First-principles data

[optB88-vdW] α-germanium monosulfide, free-standing 2D crystal, 4 layers (remark: doubtful): mean electron mass = 0.32 electron masses
[rSCAN] ε-iron monosilicide (No. 198): computed band gap = 0.32 eV [measured: band gap 0.06 eV (ε, B20)]